| Compound | System | Functional | Remark | Result |
|---|---|---|---|---|
| (100) surface of non-polar orthorhombic (Pbcn) Hf0.5Zr0.5O2 | with water at a chemical potential of -1.0 eV from a free molecule's energy at 0 K, lowest termination found | r2SCAN+rVV10 | this method missed its lab check | surface energy 1.06 J/m² |
| (111) surface of cubic (fluorite, Fm-3m) CeO2 | with water at a chemical potential of -1.0 eV from a free molecule's energy at 0 K, lowest termination found | r2SCAN+rVV10 | not checked against measurements | surface energy 1.06 J/m²; water coverage 0 H2O per nm² |
| the (101) surface of anatase (I41/amd) TiO2 | with water at a chemical potential of -1.5 eV from a free molecule's energy at 0 K, lowest termination found | r2SCAN+rVV10 | not checked against measurements | surface energy 0.86 J/m²; water coverage 0 H2O per nm² |
| (100) face of ZrO2 in the polar o-phase (Pca2_1) | polar axis c, with water at a chemical potential of -1.5 eV from a free molecule's energy at 0 K, lowest termination found | r2SCAN+rVV10 | this method missed its lab check | surface energy 1.46 J/m² |
| the (100) surface of body-centred tetragonal (P42/mnm) AlN | bare, lowest termination found | r2SCAN+rVV10 | not checked against measurements | surface energy 1.94 J/m² |
| (110) surface of polar orthorhombic (Pmn21) HfO2 | with water at a chemical potential of -1.5 eV from a free molecule's energy at 0 K, lowest termination found | r2SCAN+rVV10 | this method missed its lab check | surface energy 1.57 J/m² |
| (-201) surface of θ (C2/m) Al2O3 | with water at a chemical potential of -1.0 eV from a free molecule's energy at 0 K, lowest termination found | r2SCAN+rVV10 | not checked against measurements | surface energy 1.63 J/m²; water coverage 0 H2O per nm² |